Calculated properties

one Ru atom adsorbed on two Rh monolayers grown pseudomorphically on Cu(111) by r2SCAN+rVV10 (remark: this method missed its lab check on metal adatoms; a lower site may have been missed; the adatom is metastable, as it's lower once it enters or rearranges the surface; the adatom is partly embedded, or the surface buckles under it; probably depends on the cell's size; functionals disagree on its spin; the slab's magnetism may be an artefact; the added element's arrangement is assumed) => adsorption energy relative to the free atom (negative = bound) -5.906 eV
ZrF₃ adsorbate on the Si-terminated (021) surface of ZrSi₂ (axis setting c < a < b) by rev-vdW-DF2 => closest Zr(ads)–Si(surf) contact 2.71 angstrom, shortest bond between an Zr atom of the adsorbate and an Zr atom of the surface 3.39 angstrom, closest F(ads)–Zr(surf) contact 2.28 angstrom, length of the longest Zr-F bond within the adsorbed species 2.06 angstrom
SiO₂(101) (α-cristobalite, single SiOH: 4.9 nm⁻²), Cl atom (in CH3AlClO3; bonded to Al; accepting an H bond from O) of the adsorbed product of the step O-AlMeCl* + O3 → O-AlCl(CH2-OOOH)* (earlier: AlMe2Cl monomer binds at O-H and loses Me as CH4), coverage 0.61 per nm² by r2SCAN on r2SCAN+rVV10 geometries (remark: the product may have lower forms) => Bader effective charge of chlorine in the ground state -0.80 e, final-state partial charge on Cl from Bader analysis, including the charge of the core hole 0.03 e, adsorbate Bader electron gain in the core-hole state (overstates charge transfer) 0.11
wurtzite OZn (space group No. 186), defect pair of nitrogen substituting for oxygen and silver substituting for zinc (NO–AgZn), charge 0, C1 symmetry by PBEsol at r2SCAN's lattice => N–Zn separation averaged over 3 neighbours of the defect's nitrogen atom (72-site supercell, single-k-point sampling) 1.939 angstrom
α-Al₂O₃(1-102) (initially bare) at a coverage of 1.6 HBr/nm², removal of one surface atom as H2O(g), 1.22 nm² cell by rev-vdW-DF2//r2SCAN+rVV10 (remark: not checked against measurements; an upper bound) => lowest-energy removal cost among the sites examined, any ligands taken off the surface 2.75 eV
[Bi(NH₃)₃(H₂O)₅]3+ in water, distorted dodecahedral, singlet by B3LYP-D4/C-PCM with no outer waters => highest harmonic vibrational frequency 3843 cm-1
CHCHN* on Al-terminated NiAl(100) by rev-vdW-DF2 (remark: this method missed its lab check) => formation energy (gas-phase references: CH₄, NH₃, H₂) 0.96 eV
thermal ALD of NiSi on the Ni/Si-terminated NiSi(010) surface (axes b < a < c), with the Ni amidinate Ni(Me-amd)2 as the first and SiH₂Cl₂ as the second reactant, doses: 10 Pa for 2 s then 100 Pa for 10 s, with 5 s purges, Me-amd: N,N'-dimethylacetamidinate by a mean-field microkinetic model on r2SCAN+rVV10//rev-vdW-DF2 (worse than guessing on published processes) (remark: this model missed its lab check; growth from the precursor alone may be false; the precursor already loosens a ligand as it lands; the model has no sink for the precursor's carbon, so any that stays limits growth; some by-products' volatility is assumed; saturation is unsure, as dense layers rebuild the surface; unlimited, CVD-like growth from an endless supply of gas, off the film's composition, with solid C favoured) => net Ni GPC at 300 °C 27 atoms/nm², net Si GPC at 300 °C 41 atoms/nm²